First-principles data

| Compound | Symmetry | Case | Theory | Remark | Result | lab value |
|---|---|---|---|---|---|---|
| Ta₄Nb₂C₅ | C2/m, #12 | (1 1 0) surface plane, 9.0 Å thick film | r²SCAN+SOC | - | density of states N(E) averaged over approximately EF ± 0.2 eV 0.459 states/eV per atom | - |
| ordered Ba₀.₅Ca₀.₅Ni₂Ge | P6̄m2, #187 | (112̄0) surface plane, 10.2 Å thick film | HSE12s | - | calculated bandgap 0.00 eV | - |
| Cd3Tl2Sb3 | P-1 | P substituting for Sb (next to 3 Cd and 1 Sb), 1 in 12 | SCAN+rVV10 | doubtful: it includes the strain energy of another functional's geometry | substitution energy E_sub 0.14 eV | - |
| ordered Ga₀.₂₅Al₀.₇₅As₀.₆₂₅Sb₀.₃₇₅ | Cm, #8 | neutral missing antimony atom (VSb) (site 2 of 3), 48-atom supercell, referenced to the pure elements | MACE-MPA-0 (machine-learned potential) | - | formation energy 2.04 eV | - |
| ScIrAl₂ | Cmcm, #63 | (0 0 1) surface plane, 3.5 Å thick film | PBEsol | - | γ_surf 1.90 J m⁻² | - |
| CaLa₂In₉ | P4/mmm, #123 | neutral missing indium atom (VIn) (site 2 of 4), supercell of 24 atoms | r2SCAN | - | mean outward displacement of first-shell atoms from the defect site -0.030 Å; maximum host-atom displacement Δr_max 0.097 Å | - |
| Pd₅CuGa₆ | C2/m, #12 | neutral missing palladium atom (VPd) (site 2 of 3), supercell of 36 atoms | HSE06 | - | density of states N(E) averaged over approximately EF ± 0.4 eV 0.245 states/eV per atom | - |
| ordered Si₀.₅Ge₀.₅ | P2₁/m, #11 | (0 1 0) surface plane, 3.9 Å thick hydrogen-passivated film | LAK | - | ionization potential 5.22 eV | - |
| BaHf4S8 | R-3m | Cl substituting for S (site 2 of 2), 1 in 16 | HSE06 | - | density of states N(E) averaged over approximately EF ± 0.4 eV 0.301 states/eV per atom | - |
| Ni3In4 | C2/m | (001) surface, 9.8 Å film | BLYP | - | work function φ 3.60 eV | - |
| BaCuAs | P2₁3, #198 | - | r²SCAN+SOC | doubtful: it includes the strain energy of another functional's geometry | formation energy per atom -0.85 eV per atom | - |
| VMo₆ | R3̄m, #166 | (101̄1) surface plane, 7.5 Å thick film | LDA | - | density of states N(E) averaged over approximately EF ± 0.2 eV 0.896 states/eV per atom | - |
| CaPtAl | Pbcm, #57 | neutral platinum-on-calcium antisite (PtCa), 24-atom supercell, referenced to the pure elements | optB88-vdW | doubtful: it includes the strain energy of another functional's geometry | formation energy 1.03 eV | - |
| ordered Ba₀.₅Ca₀.₅Au | P4/mmm, #123 | - | r²SCAN+SOC | - | density of states N(E) averaged over approximately EF ± 0.4 eV 0.641 states/eV per atom | - |
| NaBe₄As₃ | P4/mmm, #123 | neutral missing beryllium atom (VBe), 64-atom supercell, referenced to the pure elements | r2SCAN | - | formation energy 1.01 eV | - |
| Ca₂Ru₂O₇ | I4₁/amd, #141 | fluorine-for-oxygen substitution (FO) (next to 2 Ru), 1-in-28 replacement | r2SCAN | - | density of states N(E) averaged over approximately EF ± 0.4 eV 0.587 states/eV per atom | - |
| Ca₂Ni₂Zn | Immm, #71 | (1 0 0) surface plane, 6.1 Å thick film | HSE03 | - | calculated bandgap 0.00 eV | - |
| In₃BiTe | P2₁/m, #11 | - | PET-MAD-S 1.6 (machine-learned potential) | doubtful: it relaxed to a cell whose proportions differ from the given one's by over 8% | volume per atom 33.7 Å³ per atom | - |
| SrScAu₂Zn₂ | C2/m, #12 | - | SevenNet-l3i5 (machine-learned potential) | - | elastic stiffness c44 11.46 GPa; Hill-averaged Poisson ratio 0.377; longitudinal sound velocity vl (polycrystalline) 3.072 km s⁻¹; isotropic aggregate VS 1.366 km s⁻¹; Debye temperature from elastic wave velocities 163.1 K | - |
| Hf₄Zr₃C₇ | R3m, #160 | neutral missing carbon atom (VC) (site 1 of 7), supercell of 42 atoms | r²SCAN+SOC | - | density of states N(E) averaged over approximately EF ± 0.4 eV 0.133 states/eV per atom | - |
| TiGeO₄ | Cm, #8 | neutral missing oxygen atom (VO) (site 7 of 8), supercell of 36 atoms | PBEsol0 | - | calculated widest DOS gap near the Fermi level EF 3.648 eV; calculated E_LUMO − E_HOMO 3.648 eV | - |
| Sc₅MnCu₄ | P4/mmm, #123 | (1 1 0) surface plane, 6.7 Å thick film | HSE06 | doubtful | near-EF spin polarization -0.09 % | - |
| Sc8Si3Te4Se | R-3m | Mo substituting for Sc (next to 3 Si and 3 Te), 1 in 16 | rev-vdW-DF2 | doubtful: it includes the strain energy of another functional's geometry | substitution energy E_sub 2.96 eV | - |
| Au3In2Sn | P21/m | (010) surface, 7.7 Å film | PBEsol | - | γ_surf 0.67 J m⁻² | - |
| KTaO3 | C2/c | - | HSE06 | - | a-axis length 11.66 Å; length of lattice vector b 10.67 Å; unit cell dimension c 5.259 Å | - |
| Sc₆Ga₂N | Fm3̄m, #225 | (1 1 1) surface plane, 20.1 Å thick film | r²SCAN+rVV10 | - | calculated bandgap 0.00 eV | - |
| Ni₄Cu₃Zn | I4/mmm, #139 | (1 0 0) surface plane, 4.0 Å thick film | r²SCAN+rVV10 | - | γ_surf 2.14 J m⁻² | - |
| BeTe | P4₂/mnm, #136 | bismuth-for-tellurium substitution (BiTe), 1-in-16 replacement | HSE06 | - | calculated widest DOS gap near the Fermi level EF 1.910 eV; calculated E_LUMO − E_HOMO 0.000 eV | undoped BeTe (zinc blende, F-43m): band gap 2.8 eV (300 K, indirect, optical reflection) |
| MgSe₂ | C2/m, #12 | (1 0 0) surface plane, 9.2 Å thick film | HISS+SOC | - | calculated bandgap 0.87 eV | - |
| In₃NSb₂ | I4̄m2, #119 | - | PET-OMat-S (machine-learned potential) | - | formation energy per atom 0.19 eV per atom | - |
| Nb6Mo5Ru | Immm | (001) surface, 6.8 Å film | rev-vdW-DF2 | doubtful: it includes the strain energy of another functional's geometry | γ_surf 3.15 J m⁻² | - |
| RbLiHgF₆ | P312, #149 | (112̄0) surface plane, 10.8 Å thick film | PBEsol | - | average nearest-neighbor distance ⟨dNN⟩ 1.988 Å; geometric slab thickness excluding atomic radii 11.15 Å; closest atom–atom distance 1.759 Å | - |